Calculations on a Ti–vacancy defect pair (Ti_Si–V_N) in β-Si₃N₄ (space group P6₃/m) (charge 0, spin 1/2, on the N site with 3 Si at a mean 1.73 Å, about Cs symmetry, nucleus: N with 2 Si at 1.71 Å and 1 Ti at 2.00 Å, 2.0 Å from the atom with the most spin) with HSE yield a smallest-magnitude principal value of the ¹⁴N hyperfine tensor of -3.37 MHz, a ¹⁴N principal hyperfine coupling constant (middle by magnitude) of -3.75 MHz, a largest-magnitude principal value of the ¹⁴N hyperfine tensor of 4.39 MHz and a core-polarization contribution to the ¹⁴N isotropic hyperfine coupling constant of -2.27 MHz.